Computed values

TM predicts that the Ni-Au compound NiAu3 (I4/mmm) has a density of states within about 0.2 eV of the Fermi level of 0.565 states/eV per atom and a mean Fermi velocity of 5.628 10⁵ m/s. DFT (PBEsol) gives the Ba-Al-Zn compound Ba3Al2Zn (P4/mmm) a density of states within about 0.2 eV of the Fermi level of 0.791 states/eV per atom, a Drude plasma energy (mean over directions) of 3.985 eV, a Drude plasma energy (in the basal plane) of 4.156 eV, a Drude plasma energy (along c) of 3.618 eV, a resistivity times mean free path, ρλ (mean over directions) of 16.83 10⁻¹⁶ Ω m² and a resistivity times mean free path, ρλ (in the basal plane) of 15.02 10⁻¹⁶ Ω m². HSE06 hybrid DFT gives W2TaMo3 (P2/m) (on the lattice of Ti2TaMo3) a density of states within about 0.2 eV of the Fermi level of 0.313 states/eV per atom. r2SCAN meta-GGA gives Co2HfSi2 (I4/mmm) a density of states within about 0.2 eV of the Fermi level of 0.412 states/eV per atom. r2SCAN meta-GGA gives MoNi4 (I4/m) (+3% biaxial strain in the (001) plane) a density of states within about 0.2 eV of the Fermi level of 0.923 states/eV per atom, an energy relative to the unstrained cell of 14.40 meV/atom and a mean in-plane stress, positive in tension of 6.579 GPa. GAM gives Ag2CuSbO4 (P1) (on the lattice of Ag2CuAsO4) a density of states within about 0.2 eV of the Fermi level of 0.201 states/eV per atom. DFT (PBEsol) gives Ti7Ge (Pm-3) a density of states within about 0.2 eV of the Fermi level of 1.661 states/eV per atom, a shear modulus (Hill average) of 33.22 GPa, a Young's modulus (Hill average) of 91.22 GPa, an elastic constant C11 of 168.5 GPa, an elastic constant C12 of 95.32 GPa and an elastic constant C44 of 31.14 GPa. WC predicts that the Pt-Cu compound Pt7Cu (Fm-3m) (remark: doubtful) has a density of states within about 0.2 eV of the Fermi level of 1.290 states/eV per atom. rVV10 gives the titanium selenide Ti3Se2 (I4/mmm) (fixed Hf3Se2 cell) a density of states within about 0.2 eV of the Fermi level of 0.702 states/eV per atom. HSE06 hybrid DFT gives HfIrGa (F-43m) (on the lattice of HfIrSn) a density of states within about 0.2 eV of the Fermi level of 1.316 states/eV per atom and a mean Fermi velocity of 2.942 10⁵ m/s. AM05+SOC gives NbPtCu2 (P4/mmm) a density of states within about 0.2 eV of the Fermi level of 1.194 states/eV per atom. DFT-LDA gives the Ti-Pt-Pd compound TiPtPd2 (Cmcm) (fixed TiPtNi2 cell) a density of states within about 0.2 eV of the Fermi level of 0.333 states/eV per atom. DFT (PBEsol) predicts that WC-type zirconium monotelluride (+0.8% equibiaxial strain in (10-10)) has a density of states within about 0.2 eV of the Fermi level of 0.139 states/eV per atom, an energy relative to the unstrained cell of 1.649 meV/atom, a mean in-plane stress, positive in tension of 1.468 GPa and a mean Fermi velocity of 2.556 10⁵ m/s. HSE03 predicts that Ti4PdInC2 (P-6m2) (on the lattice of Ti4CuInC2) has a density of states within about 0.2 eV of the Fermi level of 0.574 states/eV per atom. HSE06 hybrid DFT predicts that rock-salt titanium carbide (+0.75% strain applied along the [001] axis) has a density of states within about 0.2 eV of the Fermi level of 0.096 states/eV per atom, an energy relative to the unstrained cell of 0.820 meV/atom and a uniaxial stress, positive in tension of 3.567 GPa. BLYP predicts that TiTaCd2 (P4/mmm) has a density of states within about 0.2 eV of the Fermi level of 0.875 states/eV per atom, a mean Fermi velocity of 3.774 10⁵ m/s, a spin polarisation near the Fermi level of -5.56 % and a largest spin moment on one atom of 0.806 μB.